Calculations on orthorhombic Cu₆ZrY (Pmm2) with DFT (r2SCAN) yield an optical absorption per unit volume of a small spherical particle in water between 400 and 700 nm of 20 μm²/μm³ and an optical absorption per unit volume of a small spherical particle in water between 700 and 1350 nm of 5.6 μm²/μm³.

With DFT (r2SCAN), we obtain for YbMgF4 (C2/c) an optical absorption per unit volume of a small spherical particle in water between 400 and 700 nm of 3.9 μm²/μm³ and an optical absorption per unit volume of a small spherical particle in water between 700 and 1350 nm of 1.2 μm²/μm³.

With DFT (r2SCAN), we obtain for cubic Pt₆Ca₂B (Fm3̄m) an optical absorption per unit volume of a small spherical particle in water between 400 and 700 nm of 14 μm²/μm³ and an optical absorption per unit volume of a small spherical particle in water between 700 and 1350 nm of 3.5 μm²/μm³.

With DFT (r2SCAN), we obtain for CaIrSn (Pnma) an optical absorption per unit volume of a small spherical particle in water between 400 and 700 nm of 24 μm²/μm³ and an optical absorption per unit volume of a small spherical particle in water between 700 and 1350 nm of 6.8 μm²/μm³.

With DFT (r2SCAN), we obtain for tetragonal Ag₂SrGe₂ (I4/mmm) an optical absorption per unit volume of a small spherical particle in water between 400 and 700 nm of 17 μm²/μm³ and an optical absorption per unit volume of a small spherical particle in water between 700 and 1350 nm of 12 μm²/μm³.

With DFT (r2SCAN), we obtain for Cu2Zn6Al (C2/m) an optical absorption per unit volume of a small spherical particle in water between 400 and 700 nm of 9.3 μm²/μm³ and an optical absorption per unit volume of a small spherical particle in water between 700 and 1350 nm of 1.7 μm²/μm³.

With DFT (r2SCAN), we obtain for tetragonal ZnRh₂Sc₃ (P4/mmm) an optical absorption per unit volume of a small spherical particle in water between 400 and 700 nm of 22 μm²/μm³ and an optical absorption per unit volume of a small spherical particle in water between 700 and 1350 nm of 6.5 μm²/μm³.

Calculations on rhombohedral Pt₈Sr₃Ge (R3m) with DFT (r2SCAN) yield an optical absorption per unit volume of a small spherical particle in water between 400 and 700 nm of 16 μm²/μm³ and an optical absorption per unit volume of a small spherical particle in water between 700 and 1350 nm of 6.1 μm²/μm³.